Simulation summary

DFT-r2SCAN run on amorphous In2O3, In atom (with a share of the trapped electrons; neighbours O at 2.20, 2.22, 2.30, 2.41 and 2.42 Å; nearest metal In at 2.84 Å; 1.85 Å from the defect) at an O vacancy with one H 2.1 Å away (charge -1; as H on metal; the missing O was bonded to 3 In; the metals nearest to the vacant site are In at 1.6 Å, In at 1.8 Å, In at 2.1 Å, In at 3.6 Å and In at 3.8 Å) (remark: such values missed their lab check, which had only other elements; a learned potential made the glass; it may ionize in a larger cell; metals trap two of the electrons, and in HSE06 such forms are almost never as stable as charge +1) finished: quadrupole coupling constant C_Q of ¹¹⁵In = -297 MHz, asymmetry parameter of the nuclear quadrupole interaction = 0.40
r2SCAN ΔSCF on r2SCAN+rVV10 geometries run on hydroxylated alpha-phase Al2O3 (0001) with 15.3 × 10¹⁴ bridging OH groups per cm², C atom (bonded to 3 H and N; one of 2 alike) of intact adsorbed AlH3(NEtMe2), coverage 0.73 per nm² (remark: its lab check passed, but had no case like this) finished: C 1s binding energy (referenced to the vacuum level of the adsorbate-free surface, calibrated to one measured line) = 290.76 eV